Computed values

At the PBEsol ΔSCF on r2SCAN+rVV10 geometries level, a Ga atom (bonded to 3 N, and to O of the surface) of intact adsorbed Ga(NMe2)3 on (101) face of alpha-cristobalite SiO$_2$ carrying 4.9 hydroxyls per square nanometre as single silanols (adsorbate coverage of 0.61 per nm²) (remark: not checked against measurements; at best metastable, as a reacted form is lower) shows a core-level Ga 2p3/2 binding-energy shift (relative to Ga bonded to 3 N in gaseous Ga(NMe2)3) of 0.55 eV.
At the r2SCAN ΔSCF on r2SCAN+rVV10 geometries level, a Ga atom (in C4H10Ga; bonded to 2 C, and to 2 O of the surface) of reacted GaEt3 (split into C4H10Ga (on O) and C2H5 (on Ga)) on bare non-crystalline InGaZnO$_4$ (adsorbate coverage of 0.86 per nm²) (remark: its lab check passed, but had no case like this; one small patch, and a learned potential made the glass; other products may be lower) shows an E$_B$(Ga 2p3/2) − E$_B$(substrate Ga 2p3/2) of -0.85 eV, an initial-state contribution to the Ga 2p3/2 core-level shift relative to the substrate peak of -0.66 eV and a final-state contribution to the Ga 2p3/2 core-level shift relative to the substrate peak of -0.19 eV.
According to PBEsol ΔSCF on r2SCAN+rVV10 geometries, a Ga atom (in C2H6Ga; bonded to 2 C, and to Si of the surface) of reacted GaMe3 (split into C2H6Ga (on Si) and CH3 (on Si)) on p(2×2) asymmetric-dimer reconstruction of clean Si(100) (adsorbate coverage of 0.85 per nm²) (remark: not checked against measurements; other products may be lower) has a Ga 2p3/2 BE shift vs. Ga with 3 C neighbors in gaseous Me3Ga of -1.14 eV.
According to r2SCAN ΔSCF on r2SCAN+rVV10 geometries, a Ga atom (bonded to 3 C, and to N of the surface) of intact adsorbed GaMe3 on AlN(10$\bar{1}$0) (clean surface) (adsorbate coverage of 1.08 per nm²) (remark: not checked against measurements; partly dissociated, with a bond stretched by over 18%; at best metastable, as a reacted form is lower) has a Ga 2p3/2 BE shift vs. Ga with 3 C neighbors in gaseous Me3Ga of -1.27 eV, an initial-state part of the Ga 2p3/2 shift (relative to Ga bonded to 3 C in gaseous GaMe3) of 0.10 eV and a final-state (screening) part of the Ga 2p3/2 shift (relative to Ga bonded to 3 C in gaseous GaMe3) of -1.37 eV.